Compound & Symmetry & System & Functional & Remark & Result \\
\hline
diffusion of the interstitial O along the Σ7 (321)[-111] symmetric tilt grain boundary in CsCl-type RuAl & - & - & r2SCAN meta-GGA & not checked against measurements & migration barrier E_m, [-111] direction 1.04 eV; migration barrier E_m, [1-45] direction 1.73 eV; migration barrier along the easiest direction, referenced to bulk -0.56 eV; migration barrier in the easiest direction minus the bulk's, plus the segregation energy -1.55 eV \\
Σ3 (112)[1-10] symmetric tilt grain-boundary diffusion of the substitutional Cu–vacancy pair, vacancy on Al sites, in CsCl-type RhAl & - & - & RPBE & not checked against measurements & migration barrier E_m, [1-10] direction 2.06 eV; migration barrier E_m, [11-1] direction 2.71 eV; migration barrier along the easiest direction, referenced to bulk -0.18 eV; migration barrier in the easiest direction minus the bulk's, plus the segregation energy 0.08 eV \\
Nb2N & P-31m & Cd migration by the vacancy mechanism, on Nb's site, paired with a vacancy of Nb & optB86b-vdW on r2SCAN geometries & not checked against measurements; activation energies built on it missed their lab check & migration energy in the (001) plane 3.35 eV; upper bound on the 3D migration barrier 3.72 eV; highest transition-state energy among the impurity hops, referenced to the ground-state impurity–vacancy complex 0.90 eV \\
TiRu & No. 221 & vacancy-assisted Na migration, substitutional on the Ti site, paired with V_Ti & optB86b-vdW on r2SCAN geometries & not checked against measurements; an upper bound; activation energies built on it missed their lab check & migration barrier in all three dimensions 2.50 eV; highest transition-state energy among the impurity hops, referenced to the ground-state impurity–vacancy complex 1.43 eV \\
Ti2N (dititanium nitride) & No. 136 & vacancy-assisted Y migration, substitutional on the Ti site, paired with V_Ti & optB86b-vdW on r2SCAN geometries & not checked against measurements; activation energies built on it missed their lab check & activation energy for migration in the [001] direction 2.33 eV; upper bound on the 3D migration barrier 2.45 eV; highest transition-state energy among the impurity hops, referenced to the ground-state impurity–vacancy complex 0.94 eV \\
TaB2 (tantalum diboride) & No. 191 & vacancy-assisted Y migration, substitutional on the Ta site, paired with V_Ta & PBEsol on r2SCAN geometries & not checked against measurements; activation energies built on it missed their lab check & migration energy in the (001) plane 6.55 eV; upper bound on the 3D migration barrier 10.41 eV; highest transition-state energy among the impurity hops, referenced to the ground-state impurity–vacancy complex 5.88 eV \\
TaN (tantalum mononitride) & No. 189 & diffusion of interstitial Li & r2SCAN meta-GGA & not checked against measurements & activation energy for migration in the [001] direction 1.12 eV; migration barrier in all three dimensions 2.28 eV \\
Ru2Al3 & I4/mmm & Os migration by the vacancy mechanism, on Ru's site, paired with a vacancy of Ru & RPBE on r2SCAN geometries & not checked against measurements; an upper bound; activation energies built on it missed their lab check & migration energy in the (001) plane 2.85 eV; upper bound on the 3D migration barrier 6.70 eV; highest transition-state energy among the impurity hops, referenced to the ground-state impurity–vacancy complex 2.76 eV \\
ZrSi2 (zirconium disilicide) & No. 63 & diffusion of interstitial Ru, c < a < b setting & optB86b-vdW on r2SCAN geometries & not checked against measurements & activation energy for migration in the [100] direction 3.52 eV; upper estimate of the hopping barrier for two-dimensional migration within the (010) plane 3.56 eV; upper bound on the 3D migration barrier 5.76 eV; solution energy at the highest saddle point, relative to bulk Ru 2.89 eV \\
diffusion of the pair of substitutional Ta and a vacancy on Al sites along the Σ5 (310)[001] symmetric tilt grain boundary in L12 Al3Sc & - & - & DFT (PBEsol) & not checked against measurements & migration barrier E_m, [001] direction 2.01 eV; migration barrier E_m, [1-30] direction 3.69 eV; migration barrier along the easiest direction, referenced to bulk 0.52 eV; migration barrier in the easiest direction minus the bulk's, plus the segregation energy -1.91 eV \\
diffusion of the pair of substitutional Cl and a vacancy on Si sites along the (112)[1-10] symmetric tilt grain boundary in C11b WSi2 & - & - & DFT (PBEsol) & not checked against measurements & migration barrier E_m, [1-10] direction 1.90 eV; migration barrier E_m, [11-1] direction 2.64 eV; migration barrier along the easiest direction, referenced to bulk 0.54 eV; migration barrier in the easiest direction minus the bulk's, plus the segregation energy -1.81 eV \\
NbC (niobium(IV) carbide) & No. 225 & diffusion of interstitial Ni & r2SCAN meta-GGA & not checked against measurements & migration barrier in all three dimensions 2.49 eV; solution energy at the highest saddle point, relative to bulk Ni 6.21 eV \\
VN (vanadium mononitride) & No. 187 & diffusion of interstitial In & PBEsol on r2SCAN geometries & not checked against measurements & migration energy in the (001) plane 2.01 eV; migration barrier in all three dimensions 2.68 eV; solution energy at the highest saddle point, relative to bulk In 17.83 eV \\
V2N (divanadium nitride) & No. 162 & vacancy-assisted Bi migration, on the V sublattice, in a pair with one V vacancy & RPBE on r2SCAN geometries & not checked against measurements; activation energies built on it missed their lab check & migration energy in the (001) plane 3.53 eV; upper bound on the 3D migration barrier 3.76 eV; highest transition-state energy among the impurity hops, referenced to the ground-state impurity–vacancy complex 2.81 eV \\
tetragonal germanium oxide & - & Ge-vacancy-assisted migration of Ge-site Ta, path: the lowest for long-range travel along one line, charge -3 & DFT (PBEsol) & not checked against measurements & migration energy barrier 3.87 eV; activation volume for migration (positive when the barrier increases with pressure) 7.6 Å3; biaxial strain sensitivity of the activation energy for migration, (001) plane, tension positive -162 meV/%; lowest (signed) strain coefficient of the migration energy among orientations, under uniaxial tension along [100] -51 meV/%; maximum strain derivative of the migration barrier over orientations, uniaxial stress along [100] (tensile strain positive) -29 meV/% \\
RhSi & Pnma & Au migration by the interstitial mechanism, axes b < a < c & PBEsol on r2SCAN geometries & not checked against measurements & activation energy for migration in the [010] direction 0.84 eV; migration barrier in all three dimensions 1.64 eV; solution energy at the highest saddle point, relative to bulk Au 4.71 eV \\
PtAl2 (platinum dialuminide) & No. 225 & vacancy-assisted Li migration, substitutional on the Al site, paired with V_Al & PBEsol on r2SCAN geometries & not checked against measurements; activation energies built on it missed their lab check & migration barrier in all three dimensions 0.90 eV; highest transition-state energy among the impurity hops, referenced to the ground-state impurity–vacancy complex 0.22 eV \\
AlTa2C & No. 194 & diffusion of interstitial Cd & RPBE on r2SCAN geometries & not checked against measurements & migration energy in the (001) plane 0.22 eV; upper bound on the 3D migration barrier 10.84 eV; solution energy at the highest saddle point, relative to bulk Cd 3.40 eV \\
IrO2 (iridium dioxide) & No. 136 & diffusion of interstitial Au & PBEsol on r2SCAN geometries & not checked against measurements; a structure wasn't relaxed in its final electronic state & activation energy for migration in the [001] direction 0.05 eV; migration barrier in all three dimensions 2.02 eV; solution energy at the highest saddle point, relative to bulk Au 7.19 eV \\
Os (osmium) & No. 194 & vacancy-assisted Mg migration, substitutional on the Os site, paired with V_Os & RPBE on r2SCAN geometries & not checked against measurements & migration energy in the (001) plane 2.97 eV; upper bound on the 3D migration barrier 3.08 eV; highest transition-state energy among the impurity hops, referenced to the ground-state impurity–vacancy complex 0.98 eV; solute–vacancy binding enthalpy at 0 K (positive when the pair is bound) 0.37 eV \\
AlOs & No. 221 & vacancy-assisted Pt migration, substitutional on the Al site, paired with V_Al & r2SCAN meta-GGA & not checked against measurements; a lower, disordered structure isn't counted; an upper bound; activation energies built on it missed their lab check & migration barrier in all three dimensions 4.34 eV; highest transition-state energy among the impurity hops, referenced to the ground-state impurity–vacancy complex 1.67 eV \\
diffusion of the pair of substitutional P and a vacancy on Cu sites in bulk θ-CuAl2 & - & - & DFT (PBEsol) & not checked against measurements; a path might leave an antisite behind & activation energy for migration 1.06 eV \\
Ni2Al3 & P-3m1 & Hf migration by the vacancy mechanism, on Al's site, paired with a vacancy of Al & RPBE on r2SCAN geometries & not checked against measurements; an upper bound; activation energies built on it missed their lab check & migration energy in the (001) plane 1.13 eV; upper bound on the 3D migration barrier 1.43 eV; highest transition-state energy among the impurity hops, referenced to the ground-state impurity–vacancy complex 0.52 eV \\
Ti3SiC2 (titanium silicocarbide) & No. 194 & vacancy-assisted Mo migration, substitutional on the Si site, paired with V_Si & PBEsol on r2SCAN geometries & not checked against measurements; activation energies built on it missed their lab check & migration energy in the (001) plane 0.89 eV; highest transition-state energy among the impurity hops, referenced to the ground-state impurity–vacancy complex 0.89 eV \\